{"formula": "Cu2SiO3", "sg": "Cmc21", "xc": "SevenNet-0 (machine-learned potential)", "remark": "doubtful", "heat of formation [eV atom⁻¹]": -1.5}
{"formula": "Cs₄Li₄Te₃S", "sg": "I4mm", "xc": "DD-r²SCANH", "calculated energy gap [eV]": 3.9}
{"formula": "TiTa₂C₃", "sg": "Immm", "xc": "TM", "calculated energy gap [eV]": 0.0}
{"formula": "CaCu4As2", "sg": "R-3m", "xc": "GGA-PBEsol", "near-Fermi-level density of states (DOS, window half-width ≈ 0.2 eV) [states/eV per atom]": 0.221}
{"formula": "W₃Ge", "sg": "P4/mmm", "xc": "optPBE-vdW", "V/N [Å³/atom]": 16}
{"formula": "LaPbS₂Cl", "sg": "P2₁/m", "xc": "r²SCAN", "effective mass of electrons [m0]": 0.59}
{"formula": "NaLiCa₂AsP", "sg": "Pm", "case": "(2,2) superlattice", "xc": "r²SCAN", "mean high-frequency relative permittivity": 5.647, "n_∞ (orientational average)": 2.376}
{"formula": "α-mercury(II) sulfide", "case": "(0001)-plane biaxial strain: +3%", "xc": "SOGGA", "calculated direct gap E_g,dir [eV]": 1.567, "measured": "unstrained HgS (α (cinnabar, hexagonal), P3121): band gap 2.0 eV"}
{"formula": "GaAl₂Ge", "sg": "R3m", "xc": "DFT-LDA", "heat of formation [eV atom⁻¹]": 0.1}
{"formula": "CaMgS₂O₈", "sg": "R3̄", "xc": "PET-MAD-S 1.6+D3(BJ) (machine-learned potential)", "Hill shear modulus [GPa]": 43.11, "E_VRH [GPa]": 109.3, "C11 [GPa]": 149.3, "C12 [GPa]": 62.12, "C13 [GPa]": 46.19, "C33 [GPa]": 110.2}
{"formula": "BeCd₂Zn₂S₅", "sg": "Imm2", "xc": "r²SCAN", "V/N [Å³/atom]": 21}
{"formula": "ZrSiC2", "sg": "P63mc", "xc": "r²SCAN", "mass per unit volume [g/cm3]": 4.444, "⟨d_NN⟩ [Å]": 1.954, "cell length a [Å]": 3.374, "lattice constant c [Å]": 10.87, "average of the 4 shortest interatomic distances from the Zr site [Å]": 2.144}
{"formula": "Na₂BrCl", "sg": "Cmmm", "xc": "r²SCAN", "mass per unit volume [g/cm3]": 2.007, "⟨d_NN⟩ [Å]": 2.710, "average distance from Br to its 4 nearest neighbors [Å]": 2.828, "average distance from Cl to its 4 nearest neighbors [Å]": 2.683}
{"formula": "MgZrN₂", "sg": "R3̄m", "case": "(0001)-plane biaxial strain: -3%, cell clamped out of plane", "xc": "AM05", "calculated energy gap [eV]": 0.7}
{"formula": "CaCu₃B", "sg": "P4mm", "case": "keeping the CaPd₃B lattice", "xc": "r²SCAN", "⟨d_NN⟩ [Å]": 2.314, "mean distance between the Cu site and its first-shell neighbors [Å]": 2.135}
{"formula": "Hf2MoSiC4", "sg": "P3m1", "xc": "r²SCAN+SOC", "remark": "doubtful: it includes the strain energy of another functional's geometry", "heat of formation [eV atom⁻¹]": -0.1}